DFT results

Compound & Symmetry & Functional & Remark & Result \\
\hline
CsGaSe2 & C2/c & mTASK & - & hole mass (harmonic mean over directions) 1.803 m_e \\
NaPbIrH$_{6}$ & F$\bar{4}$3m & TASK & doubtful & hole mass (harmonic mean over directions) 2.141 m_e \\
Na2HfO3 & C2/c & AM05+U & doubtful & hole mass (harmonic mean over directions) 2.958 m_e \\
ordered TiPtGe$_{0.5}$Si$_{0.5}$ & R3m & PBEsol & - & hole mass (harmonic mean over directions) 0.695 m_e; shear modulus (Hill average) 69.08 GPa; Young's modulus (Hill average) 183.0 GPa; elastic constant C11 279.4 GPa; elastic constant C12 128.0 GPa \\
CaMg$_{5}$N$_{2}$Bi$_{2}$ & I4/mmm & r2SCAN & - & hole mass (harmonic mean over directions) 0.133 m_e; shear modulus (Hill average) 60.17 GPa; Young's modulus (Hill average) 143.2 GPa; highest zone-centre vibration of the computed cell 460.6 cm⁻¹; Poisson's ratio (Hill average) 0.190; longitudinal speed of sound in a polycrystal 5.291 km/s \\
ZnSb$_{2}$S & R3m & GAM & - & hole mass (harmonic mean over directions) 0.246 m_e \\
Rb$_{2}$Cu$_{2}$HfS$_{4}$ & C222 & PBEsol & doubtful & hole mass (harmonic mean over directions) 1.907 m_e \\
LaMnBiO$_{6}$ & P312 & r²SCAN+rVV10 & not the ground state; doubtful & hole mass (harmonic mean over directions) 3.655 m_e \\
Cu$_{2}$InScSe$_{3}$S & P1 & LDA & - & hole mass (harmonic mean over directions) 1.575 m_e \\
NaIrTe2 & R3m & mBJ & doubtful & hole mass (harmonic mean over directions) 0.694 m_e \\
Pb$_{2}$HfO$_{4}$ & P4$_{2}$/mbc & N12 & - & hole mass (harmonic mean over directions) 1.034 m_e \\
Cs4KF5 & I4 & r2SCAN & doubtful & hole mass (harmonic mean over directions) 2.081 m_e \\